rev-vdW-DF2 run on SiF4 adsorbate on Si-terminated NbSi2(10-12) bearing 5.2 Cl atoms nm⁻², surface cell area 1.53 nm² finished: longest intra-adsorbate F-Si bond length = 1.58 angstrom